## Hf(OEt)4 adsorbed on dried amorphous SiO2, with strained, exposed Si and 1.4 free OH per nm², coverage 0.34 per nm², reacted: split into HfC6H15O3 (on O and Si) and C2H5O (on Si), 1 Hf-O bond opened
rev-vdW-DF2//r²SCAN+rVV10 results
remark: the same calculation in r2SCAN+rVV10 missed its lab check; one small patch, and a learned potential made the glass; counts from the monomer, though the vapour can be largely dimers; the surface is metastable, as it has a lower form; other products may be lower
reactive adsorption energy from the gas (negative if exothermic): -4.97 eV

## hexafluoroacetylacetone (enol) adsorbed on Si(100)-(2×1), with one OH and one H on each dimer, and every OH on the same side of the row, coverage 0.85 per nm², reacted: 1 of its O on 1 Si, 1 of its C on 1 Si, inserted into a surface bond, and in the adsorbate 1 O-H bond opened and 1 O-H bond formed, and in the surface 1 Si-Si bond opened
RPBE-D3//r²SCAN+rVV10 results
remark: not checked against measurements; other products may be lower
reactive adsorption energy from the gas (negative if exothermic): -0.85 eV